Computed values

| Crystal | Space group | System | Theory | Remark | Result |
|---|---|---|---|---|---|
| a-GaZnO (Ga:Zn = 1:2) | - | O atom (of those within 4 Å) whose 1s level changes most at an O vacancy holding two H (charge 0) | r²SCAN | such values missed their lab check; a learned potential made the glass; some sites include a lasting rearrangement of the glass | average absolute ¹⁷O quadrupole coupling constant C_Q for 7 sites 3.28 MHz; lowest absolute value of C_Q(¹⁷O) across 7 sites 1.89 MHz; maximum absolute nuclear quadrupole coupling constant C_Q of oxygen-17 among 7 sites 4.77 MHz; 1σ dispersion in the magnitude of C_Q (e²qQ/h) for ¹⁷O over 7 sites 1.03 MHz |
| (101)-oriented α-cristobalite SiO2 with a single-silanol surface concentration of 4.9 × 10¹⁴ cm⁻² | - | O atom (in Cl3HMoO2; bonded to O and Mo) of the adsorbed product of the step O-MoCl4* + H2O2 → O-MoCl3(OOH)* + HCl (earlier: MoCl5 binds at O-H and loses Cl as HCl), coverage 0.61 × 10¹⁴ cm⁻² | r²SCAN ΔSCF on r²SCAN+rVV10 geometries | its lab check passed, but had no case like this; the product may have lower forms; less sure, as electrons probably drifted into a level that the hole pulls down | O 1s binding energy (referenced to the vacuum level of the adsorbate-free surface, calibrated to one measured line) 539.22 eV; O 1s binding energy shift relative to the substrate peak 1.24 eV; O 1s final-state shift vs. the substrate line -1.34 eV |
| c-boron nitride | - | C_B–V_B pair, charge 0, spin 1, about Cs symmetry, nucleus: B with 4 N at 1.52 to 1.59 Å, 3.05 Å from the atom with the most spin, mean of 2 alike | PBEsol on HSE06 geometries | - | isotropic component of the boron-11 hyperfine interaction -5.28 MHz; dipolar hyperfine coupling T of ¹¹B (A∥ = a_iso + 2T) 1.28 MHz; ¹¹B quadrupolar coupling constant CQ -0.45 MHz; Voronoi spin population of the atom 0.002 electrons |
| SiH2Cl2 on unpassivated amorphous Al2O3 | - | coverage 0.90 per nm², reacted: split into SiH2Cl (on O) and Cl (on Al), 1 Si-Cl bond opened | ωB97M-V//r²SCAN+rVV10 | not checked against measurements; one small patch, and a learned potential made the glass; other products may be lower | reactive chemisorption energy, gas-phase reference (negative = exothermic) -2.57 eV |
| reaction MoO2(acac)2* → MoO2(CH3C(O)CHC(CH2)O)(acac)* + H* on Mo(321) precovered with 5.4 Al per nm² | - | 1.67 nm² cell, acac: acetylacetonate | optB88-vdW//rev-vdW-DF2 | the same calculation in rev-vdW-DF2 missed its lab check on clean surfaces' barriers; the clean surface was searched harder than the layer | transition-state destabilisation relative to the clean surface, both energies referenced to the gas (positive = less stable) 0.40 eV |
| elementary step CH3NCCH2* → CH2CNCH2* + H* on the Al/Cu-terminated η2-CuAl(001) surface, with cell axes ordered b < c < a | - | - | RPBE//rev-vdW-DF2 | the barrier may be too low, as DFT didn't follow the whole path | activation energy from the adsorbed reactant 1.66 eV; saddle-point energy with respect to the gaseous reactant -0.15 eV |
| a-GaZnO (Ga:Zn = 1:1) | - | O atom (bonded to 2 Ga and 1 Zn; 2.86 Å from the defect) at an O vacancy (charge 0; the missing O was bonded to 2 Ga and 1 Zn; nearest metals Ga at 1.4 Å, Zn at 1.8 Å, Ga at 2.0 Å, Zn at 3.1 Å and Zn at 3.2 Å) | HSE06 on r²SCAN geometries | such values missed their lab check; a learned potential made the glass | C_Q(¹⁷O) 4.25 MHz |
| beta-gallium sesquioxide | C2/m | V_Ga–H_i pair, 4-fold O-coordinated Ga site, mean distance 1.84 Å, total magnetic moment 2 μB for q = 0 and 1 μB for q = -1, metastable configuration for q = 0 | DD-r²SCAN | one charge is never the lowest (negative U); the spin is unsure | (0/-1) level relative to the valence band maximum 1.78 eV; (0/-1) level's depth below the conduction band minimum 3.77 eV |
| the reaction CHCHCCHCHCHCCH* + O* → CHCHCCHCHCHCC* + OH* on Rh(100) | - | - | harmonic transition-state theory on RPBE//rev-vdW-DF2 | - | log10 of the forward rate constant in site⁻¹ s⁻¹ at 200 °C and unit coverages 0.4; log10 of the forward rate constant in site⁻¹ s⁻¹ at 300 °C and unit coverages 2.6; log10 of the forward rate constant in site⁻¹ s⁻¹ at 400 °C and unit coverages 4.1; log10(k_rev/s⁻¹) at 300 °C, per site at unit coverages 3.6 |
| ordered Hf0.5Zr0.5O2 | Pc | N_O–Y_Hf pair, polar orthorhombic phase, Hf and Zr in alternate (001) planes, charge +3, spin 1/2, on the O site with 2 Hf and 1 Zr at a mean 2.11 Å, about C1 symmetry, nucleus: Zr with 6 O at 1.99 to 2.24 Å and 1 N at 2.26 Å, 2.26 Å from the atom with the most spin | HSE | - | quadrupolar coupling constant of ⁹¹Zr 55.6 MHz; quadrupole asymmetry parameter 0.34; Voronoi spin population of the atom 0.019 electrons; s-orbital spin population in the atom's PAW sphere 0.001 electrons; spin-up minus spin-down p occupation in the atom's PAW sphere 0.002 electrons; Nd↑ − Nd↓ in the atom's PAW sphere 0.009 electrons |
| wurtzite gallium mononitride | - | Rh_Ga center, charge -1, spin 3/2, about C3v symmetry, nucleus: Rh with 4 N at 2.13 Å, part of the defect and with the most spin | HSE | - | Voronoi spin population of the atom 2.119 electrons; s-orbital spin population in the atom's PAW sphere 0.004 electrons; spin-up minus spin-down p occupation in the atom's PAW sphere 0.064 electrons; Nd↑ − Nd↓ in the atom's PAW sphere 1.858 electrons; atomic f spin population ρf (PAW sphere) 0.001 electrons |
| surface reaction HI(a) → H(a) + I(a) over Si-terminated NiSi2(111) precovered by I at 6.9 per nm² | - | surface cell area 1.15 nm² | harmonic transition-state theory on RPBE//rev-vdW-DF2 | an adsorbed state may be short-lived; the reactant is unbound in this method, so this means little | log10(kf/s⁻¹) at 200 °C 4.4; log10(kf/s⁻¹) at 300 °C 5.8; log10(kf/s⁻¹) at 400 °C 6.8 |
| monoclinic ZrO2 | P21/c | Ga on Zr's site next to a vacancy of O, charge -2, spin 1/2, on the O site with 3 Zr at a mean 2.09 Å, about C1 symmetry, nucleus: Zr with 7 O at 2.04 to 2.27 Å, 3.46 Å from the atom with the most spin | r²SCAN on HSE06 geometries | not checked against measurements | quadrupolar coupling constant of ⁹¹Zr -26.0 MHz |
| a single Ni adatom at a close-packed step of Ta(110) | - | - | transition-state theory on PBEsol | the same calculation in r2SCAN+rVV10 missed its lab check on barriers; the prefactor is assumed, and may be tenfold off | push-out rate per path for descending the step at 25 °C 0.051 s⁻¹; push-out rate per path for descending the step at 100 °C 27 s⁻¹; push-out rate per path for descending the step at 250 °C 34000 s⁻¹; push-out rate per path for descending the step at 400 °C 1.8e+06 s⁻¹ |
| F-modified Al(100) (3.1 F nm⁻² added to the bare surface) | - | recoil ejection of AlF from the surface, kick along the outward normal to the group AlF as a whole with ligands that it shared with its neighbours, which has 7 Al-Al and 1 F-Al bonds to the surface and whose Al lies 3.82 Å below the highest atom, 1.27 nm² cell at 0 K | r²SCAN | - | mean aluminum-aluminum bond length to the surface before the kick 2.85 Å; fluorine–aluminum bond length to the surface before the kick 1.71 Å; Al-F interatomic distance within the group, before the kick 2.01 Å; summed Bader atomic charges of the moiety before the momentum kick -0.55 e; atoms-in-molecules (AIM) charge on the kicked Al before the impulse 0.39 e; pre-recoil average Bader net charge of the aluminum atoms bonded to it 0.32 e |
| Re (rhenium) | P63/mmc | unsupported (10-11) film with a thickness of 0.63 nm, made, 6 atomic layers thick, outermost Re layer on each side 0.35 Å from the subsurface layer before relaxation | r²SCAN | - | g(EF), electronic density of states per atom at the Fermi level 1.08 states/(eV atom) |